Simulation summary

When CHCHCO adsorbed on the Cu(111) surface is calculated with rev-vdW-DF2, the Bader charge on the adsorbate (net) is -0.59 e, the adsorption-induced work function change at a coverage of one adsorbate per 0.9 nm² is -0.08 eV and the top harmonic vibrational frequency of the adsorbed species is 2996 cm^-1.